First-principles data

When Zn incorporated on the Ga sublattice in Al$_{2}$GaB$_{2}$N$_{5}$ [Imm2, No. 44] (1 in every 5 substituted) is calculated with PBEsol (remark: doubtful: the moment doesn't fit the electron count, so bands are partly filled on this k-mesh), the M$_{tot}$ per cell is 0.778 Bohr magnetons and the maximum site-projected spin moment is 0.168 Bohr magnetons.

We ran PET-MAD-S 1.6+D3(BJ) (machine-learned potential) on H$_{4}$NBr phase III and found that its K$_{0}$ is 18 GPa. In the lab, H4NBr (solid, Pm-3m) shows a bulk modulus of 16.6 GPa.

When the (110) surface of BaSrTe2 [P4/mmm] (17.0 Å film) is calculated with LDA (remark: doubtful: it includes the strain energy of another functional's geometry), the surface energy per unit area is 0.36 J m⁻².

When the (100) surface plane of Al$_{5}$ZrSc$_{2}$ [I4/mmm, No. 139] (10.2 Å thick film) is calculated with r²SCAN+D3(BJ)-ATM+SOC, the average DOS within approximately ±0.2 eV of the Fermi level is 0.481 states/eV per atom.

When AlAgNiTi$_{3}$ [I4/mmm, No. 139] is calculated with r2SCAN, the average DOS within approximately ±0.4 eV of the Fermi level is 0.973 states/eV per atom.

When the (11$\bar{2}$0) surface plane of Ce$_{2}$O$_{2}$S [P$\bar{3}$m1, No. 164] (7.8 Å thick film) is calculated with PBEsol+SOC, the net spin moment is 0.36 μB/atom.

When Ga incorporated on the Ge sublattice (next to 2 Ni and 1 Pt) in NiPtZr$_{2}$Ge$_{4}$ [Pm, No. 6] (1 in every 16 substituted) is calculated with PBEsol, the average DOS within approximately ±0.4 eV of the Fermi level is 0.433 states/eV per atom.

When the (010) surface plane of Ge$_{3}$Se$_{4}$ [C2/m, No. 12] (7.4 Å thick film) is calculated with PBEsol+D3(BJ) (remark: doubtful: it includes the strain energy of another functional's geometry), the surface energy per unit area is 0.62 J m⁻².

When PdCa$_{6}$Sb$_{2}$ [P$\bar{6}$2m, No. 189] is calculated with MACE-MPA-0 (machine-learned potential), the E$_{form}$ is -0.76 eV per atom.

We ran HSE06 on K2SnBr4 [C2/m] and found that its unit cell dimension a is 14.86 Å, its b is 4.359 Å, its unit cell dimension c is 9.191 Å, its theoretical density is 3.364 g cm⁻³, its nearest-neighbor distance averaged over all atoms is 3.093 Å and its cell angle beta (conventional cell) is 121.1 degrees.

When a 2D form of Sb₂SSeTe [C2/m, monoclinic] (2 layers thick) is calculated with HISS, the ionization energy is 5.31 eV.

When a neutral Ru monovacancy (site 1 of 3) in Ga$_{6}$AuRu$_{5}$ [Immm, No. 71] (supercell of 24 atoms) is calculated with rev-vdW-DF2, the average DOS within approximately ±0.4 eV of the Fermi level is 0.461 states/eV per atom.

When AlGaS3 [Cc] is calculated with SevenNet-0 (machine-learned potential), the K$_{0}$ is 27 GPa.

When a neutral Sr monovacancy (site 1 of 2) in InLaSr$_{2}$Te$_{4}$ [P2/m, No. 10] (32-atom supercell, referenced to the pure elements) is calculated with HSE06 (remark: doubtful: it includes the strain energy of another functional's geometry), the formation energy E$_{f}$ is 4.28 eV.

We ran PBEsol on the (100) surface of NaCuF3 [Pnma] (5.6 Å film) and found that its maximum site-projected spin moment is 0.563 Bohr magnetons.

We ran r2SCAN on Sc4Ni5Zn [P4/mmm] and found that its E$_{form}$ is -0.43 eV per atom.

When W$_{3}$SiO$_{8}$ [Immm, No. 71] is calculated with r2SCAN, the E$_{form}$ is -2.18 eV per atom.

When MgCu6Al [P-6m2] is calculated with r2SCAN, the average DOS within approximately ±0.4 eV of the Fermi level is 0.287 states/eV per atom.

When the (110) surface plane of BiAsSe [Pnma, No. 62] (7.0 Å thick film) is calculated with r²SCAN+D3(BJ)-ATM+SOC, the CBM depth below vacuum is 4.52 eV.

When Ni incorporated on the Co sublattice in CoMn$_{2}$Cr [Fm$\bar{3}$m, No. 225] (1 in every 8 substituted) is calculated with BEEF-vdW (remark: doubtful), the average DOS within approximately ±0.4 eV of the Fermi level is 0.681 states/eV per atom, the spin polarization near E$_{F}$ is 20.43 %, the M$_{tot}$ per cell is 39.67 Bohr magnetons and the maximum site-projected spin moment is 2.959 Bohr magnetons.

We ran mBEEF on the (11$\bar{2}$0) surface plane of ZnCaAsH [R$\bar{3}$m, No. 166] (10.2 Å thick film) and found that its ionization energy is 4.46 eV.

When V_Ni× (site 2 of 3) in Y₂MnNi₄P₃ [P-4m2, tetragonal] (relative to the pure elements, supercell of 40 atoms) is calculated with r2SCAN, the formation energy E$_{f}$ is 1.03 eV.

When Sn$_{3}$AuNi [P2$_{1}$/c, No. 14] is calculated with SevenNet-0 (machine-learned potential), the volume is 21.4 Å^3/atom.

When Ag incorporated on the Hg sublattice in HgMgTe$_{2}$ [Pmn2$_{1}$, No. 31] (1 in every 8 substituted) is calculated with r²SCAN+rVV10, the calculated largest energy gap near the Fermi level is 1.004 eV and the calculated HOMO-LUMO energy gap ΔE$_{HL}$ is 0.000 eV.

When a neutral Cu vacancy (next to 4 Ag, 6 Cu and 2 Ni) in NiAgCu6 [Pm] (32-atom cell) is calculated with r2SCAN, the average nearest-neighbor outward relaxation at the defect site is -0.012 Å and the maximum change in position of a host atom is 0.144 Å.

When a two-dimensional crystal of BiSb$_{3}$Se$_{4}$Te$_{2}$ [Cm, No. 8] (2 layers thick) is calculated with PET-MAD-S 1.6+D3(BJ) (machine-learned potential), the cleaving energy is 0.34 J m⁻².

When the (11$\bar{2}$0) surface plane of InZnAsTe [R3m, No. 160] (6.4 Å thick film) is calculated with PET-OMat-S (machine-learned potential), the surface energy per unit area is 0.38 J m⁻².

We ran r²SCAN+rVV10 on a neutral I monovacancy in HPbOI [C2/m, No. 12] (32-atom supercell, referenced to the pure elements) and found that its formation energy E$_{f}$ is 3.38 eV.

When Fe incorporated on the vanadium sublattice (next to 3 Ge and 7 Si) in Mo$_{2}$V$_{2}$Ge$_{3}$Si$_{5}$ [Amm2, No. 38] (1 in every 6 substituted) is calculated with r2SCAN, the unit cell dimension a is 9.079 Å, the b is 4.543 Å, the unit cell dimension c is 7.883 Å, the average distance from the dopant site to its 10 nearest neighbors is 2.619 Å and the per-atom volume change ΔV/V$_{0}$ is -0.757 %.

When Pt$_{6}$Ge$_{3}$Si [C2/m, No. 12] is calculated with r2SCAN, the unit cell dimension a is 12.31 Å, the b is 3.361 Å and the unit cell dimension c is 7.656 Å.

We ran r²SCAN+rVV10 on the (101) surface plane of Ni$_{2}$Rh$_{4}$Ti$_{2}$B [I4/mmm, No. 139] (4.4 Å thick film) and found that its E$_{vac}$ − E$_{F}$ is 5.18 eV.

We ran PBEsol on a neutral F interstitial in tetragonal PdO [P42/mmc] (32-atom cell) and found that its calculated HOMO-LUMO energy gap ΔE$_{HL}$ is 0.000 eV.